The ($\mathrm{Ta_{Hf}}$–$\mathrm{S_{O}}$) defect complex in monoclinic HfO$_2$ (P2$_1$/c) was studied in r2SCAN meta-GGA (remark: a level of S_O–Ta_Hf may be missing), where its metastable E(4+/3+) - E$_{VBM}$ equals 0.05 eV, its metastable E(3+/2+) - E$_{VBM}$ equals 1.30 eV and its metastable E(2+/1+) - E$_{VBM}$ equals 0.60 eV.